r²SCAN gives BaCdO₂ in Pnma, No. 62 a mean atoms-in-molecules (AIM) basin volume for Ba of 23.1 Å^3, a mean atoms-in-molecules (AIM) basin volume for Cd of 16.0 Å^3 and a mean atoms-in-molecules (AIM) basin volume for O of 14.3 Å^3.
r²SCAN gives Ti6CO2N3 in C2/m a L* value of 85, an a* of -2, a CIELAB b* (+ yellow, − blue) of 18 and a C* (CIELAB color) of 18.
r²SCAN predicts that LaMnPN in P4/nmm, No. 129 (remark: metallic, and in good metals electrons carry most of the heat) has a K/μ of 1.66, a longitudinal speed of sound of 6.60 km s⁻¹, a transverse sound velocity of 3.81 km s⁻¹, an average elastic wave velocity v_m of 4.23 km s⁻¹, a characteristic Debye temperature Θ of 511 K and a κ_ph,min of 1.3 W m⁻¹ K⁻¹.
r²SCAN gives HfNbGe₂Sb₂ in P4mm, No. 99 a heat of formation of -0.45 eV atom⁻¹.
r²SCAN gives WFe₅ in F4̄3m, No. 216 a reflectivity (450 nm) of 53 %, a reflectivity (550 nm) of 59 %, a reflectivity (633 nm) of 62 % and a reflectivity (650 nm) of 62 %.
r2SCAN+rVV10 predicts that C₄H₄O₆Pb in P2₁2₁2₁, No. 19 has a heat of formation of -0.94 eV atom⁻¹.
r2SCAN+SOC gives Ga₂GeBr₆Cl₂ in P3̄, No. 147 a band gap E_g including spin-orbit coupling (r2SCAN) of 3.03 eV.
r2SCAN+SOC gives C₁₆H₁₈N₂O₉ in P1, No. 1 a spin-orbit-induced spin splitting in the valence band of 0.00 meV and a conduction-band spin splitting Δ_c of 0.00 meV.
r²SCAN gives ErSb2O4Cl in P4/mmm a volume per atom of 15.4 Å^3/atom.
r2SCAN+U+rVV10 predicts that CoOF₃ in C2/m, No. 12 has an elastic tensor component C11 of 144 GPa, an elastic tensor component C12 of 91.5 GPa, an elastic tensor component C13 of 7.5 GPa, an elastic tensor component C22 of 154 GPa, an elastic tensor component C23 of 13.1 GPa and an elastic tensor component C33 of 36.2 GPa.
r²SCAN gives FeIn3 in P42/mnm a heat of formation of 0.06 eV atom⁻¹.
HSE06 predicts that RuPdPt₂ in P4/mmm, No. 123 has a calculated VBM–CBM gap of 0.00 eV.
r2SCAN+U predicts that Li₂Mn₅O₁₀ in P1̄, No. 2 has an energy above the convex hull of 50 meV per atom and a crystal density of 4.26 g/cm3.
r²SCAN gives CaLa₁₄Al in P4/mmm, No. 123 an elastic tensor component C11 of 44.5 GPa, an elastic tensor component C12 of 5.1 GPa, an elastic tensor component C13 of 18.1 GPa, an elastic tensor component C33 of 37.2 GPa, an elastic tensor component C44 of 23.9 GPa and an elastic tensor component C66 of 9.8 GPa.
r²SCAN predicts that ScNi₅Ga₇ in Imm2, No. 44 has a d_NN(Ni–Ga) of 2.38 angstrom, a Ga–Ga nearest-neighbor distance of 2.59 angstrom and a d_NN(Sc–Ga) of 2.75 angstrom.
r²SCAN gives PtGe₃P₂ in P1, No. 1 an elastic shear modulus of 77.9 GPa, a Young's modulus (Y) of 190 GPa, a Poisson ratio (ν) of 0.22, a crystal density of 7.08 g/cm3, an incompressibility K of 114 GPa and a universal anisotropy factor A_U of 0.74.